With an independent-particle absorption spectrum with spin-orbit coupling (r2SCAN, with HSE06's shift), we obtain for monoclinic PbS3 (space group #11) (gap: HSE06, wavelength: 589, thickness: 500) a computed energy of the absorption threshold above the fundamental gap, including spin–orbit interaction of 0.11 eV, a real part of the complex refractive index at 589 nm including spin-orbit effects of 3.49 and a birefringence at 589 nm with SOC of 0.224.
With an independent-particle absorption spectrum with spin-orbit coupling (r2SCAN, with HSE06's shift), we obtain for monoclinic CaTe2O5 (space group #14) (gap: HSE06, wavelength: 589, thickness: 500) a computed energy of the absorption threshold above the fundamental gap, including spin–orbit interaction of 0.18 eV, a real part of the complex refractive index at 589 nm including spin-orbit effects of 1.99 and a birefringence at 589 nm with SOC of 0.130.
Calculations on triclinic BiZn2VO6 (space group #2) (gap: HSE06, wavelength: 589, thickness: 500) with an independent-particle absorption spectrum with spin-orbit coupling (r2SCAN, with HSE06's shift) yield a computed energy of the absorption threshold above the fundamental gap, including spin–orbit interaction of 0.03 eV, a real part of the complex refractive index at 589 nm including spin-orbit effects of 2.22 and a birefringence at 589 nm with SOC of 0.063.
Calculations on CaBiO2Cl (space group P21/m) (gap: G0W0, wavelength: 589, thickness: 500) with an independent-particle absorption spectrum with spin-orbit coupling (r2SCAN, with G0W0's shift) yield a computed energy of the absorption threshold above the fundamental gap, including spin–orbit interaction of 0.32 eV, a real part of the complex refractive index at 589 nm including spin-orbit effects of 1.96 and a birefringence at 589 nm with SOC of 0.119.